First-principles data

crystal  symmetry  functional  result
Sr2PtCu3Ge4  P-4m2, No. 115  r2SCAN meta-GGA  Sr 4d contribution to N(EF) in states per eV per Sr atom 0.42; Pt 5d contribution to N(EF) in states per eV per Pt atom 0.46; Cu 3d contribution to N(EF) in states per eV per Cu atom 0.15; Ge 4s contribution to N(EF) in states per eV per Ge atom 0.070; Ge 4p contribution to N(EF) in states per eV per Ge atom 0.50
La3NiCu3  C2/m, No. 12  r2SCAN meta-GGA  La 5d contribution to N(EF) in states per eV per La atom 0.86; La 4f contribution to N(EF) in states per eV per La atom 0.079; Ni 3d contribution to N(EF) in states per eV per Ni atom 0.29; Cu 3d contribution to N(EF) in states per eV per Cu atom 0.069
Ca2NiGe  R3m  r2SCAN+rVV10  Ca 3d contribution to N(EF) in states per eV per Ca atom 0.35; Ni 3d contribution to N(EF) in states per eV per Ni atom 0.55; Ge 4s contribution to N(EF) in states per eV per Ge atom 0.024; Ge 4p contribution to N(EF) in states per eV per Ge atom 0.64
Rh3Sn  P63/mmc  r2SCAN meta-GGA  Rh 4d contribution to N(EF) in states per eV per Rh atom 0.86; Sn 5s contribution to N(EF) in states per eV per Sn atom 0.085; Sn 5p contribution to N(EF) in states per eV per Sn atom 0.18
Zr2NiGeSi  C2/m, No. 12  r2SCAN meta-GGA  Zr 4d contribution to N(EF) in states per eV per Zr atom 1.01; Ni 3d contribution to N(EF) in states per eV per Ni atom 0.54; Ge 4s contribution to N(EF) in states per eV per Ge atom 0.012; Ge 4p contribution to N(EF) in states per eV per Ge atom 0.16; Si 3p contribution to N(EF) in states per eV per Si atom 0.14
MnCoRuGa  F-43m  r2SCAN meta-GGA  Mn 3d contribution to N(EF) in states per eV per Mn atom 0.39; Co 3d contribution to N(EF) in states per eV per Co atom 0.51; Ru 4d contribution to N(EF) in states per eV per Ru atom 0.58; Ga 4s contribution to N(EF) in states per eV per Ga atom 0.021; Ga 4p contribution to N(EF) in states per eV per Ga atom 0.13
CaScAgSn  F-43m  r2SCAN meta-GGA  Ca 3d contribution to N(EF) in states per eV per Ca atom 0.49; Sc 3d contribution to N(EF) in states per eV per Sc atom 1.14; Ag 4d contribution to N(EF) in states per eV per Ag atom 0.029; Sn 5s contribution to N(EF) in states per eV per Sn atom 0.023; Sn 5p contribution to N(EF) in states per eV per Sn atom 0.083
B2 HfPd  -  r2SCAN meta-GGA  Hf 5d contribution to N(EF) in states per eV per Hf atom 1.13; Pd 4d contribution to N(EF) in states per eV per Pd atom 0.28
SrIrIn3Ga  Pmma, No. 51  r2SCAN meta-GGA  Sr 4d contribution to N(EF) in states per eV per Sr atom 0.19; Ir 5d contribution to N(EF) in states per eV per Ir atom 0.18; In 5s contribution to N(EF) in states per eV per In atom 0.027; In 5p contribution to N(EF) in states per eV per In atom 0.15; Ga 4s contribution to N(EF) in states per eV per Ga atom 0.019; Ga 4p contribution to N(EF) in states per eV per Ga atom 0.19
Y3Fe2Co7  R-3m, No. 166  r2SCAN meta-GGA  Y 4d contribution to N(EF) in states per eV per Y atom 0.42; Fe 3d contribution to N(EF) in states per eV per Fe atom 0.36; Co 3d contribution to N(EF) in states per eV per Co atom 0.60
Zr5Fe4Ir  P4/mmm, No. 123  r2SCAN meta-GGA  Zr 4d contribution to N(EF) in states per eV per Zr atom 0.43; Ir 5d contribution to N(EF) in states per eV per Ir atom 0.49; Fe 3d contribution to N(EF) in states per eV per Fe atom 0.86
GaBi  P4/nmm, No. 129  r2SCAN+rVV10  Ga 4s contribution to N(EF) in states per eV per Ga atom 0.064; Ga 4p contribution to N(EF) in states per eV per Ga atom 0.16; Bi 6s contribution to N(EF) in states per eV per Bi atom 0.031; Bi 6p contribution to N(EF) in states per eV per Bi atom 0.35
Ag5In2  Cccm, No. 66  r2SCAN meta-GGA  Ag 4d contribution to N(EF) in states per eV per Ag atom 0.049; In 5s contribution to N(EF) in states per eV per In atom 0.11; In 5p contribution to N(EF) in states per eV per In atom 0.55
ordered AuTe0.5S0.5  Cm, No. 8  r2SCAN+rVV10  Au 5d contribution to N(EF) in states per eV per Au atom 0.035; Te 5s contribution to N(EF) in states per eV per Te atom 0.004; Te 5p contribution to N(EF) in states per eV per Te atom 0.13; S 3p contribution to N(EF) in states per eV per S atom 0.096
La3Rh3Bi4  I-43d, No. 220  r2SCAN+rVV10  La 5d contribution to N(EF) in states per eV per La atom 0.60; La 4f contribution to N(EF) in states per eV per La atom 0.091; Rh 4d contribution to N(EF) in states per eV per Rh atom 0.77; Bi 6s contribution to N(EF) in states per eV per Bi atom 0.020; Bi 6p contribution to N(EF) in states per eV per Bi atom 0.62
Fe2As3S  Pm, No. 6  r2SCAN meta-GGA  Fe 3d contribution to N(EF) in states per eV per Fe atom 0.37; As 4s contribution to N(EF) in states per eV per As atom 0.006; As 4p contribution to N(EF) in states per eV per As atom 0.081; S 3p contribution to N(EF) in states per eV per S atom 0.080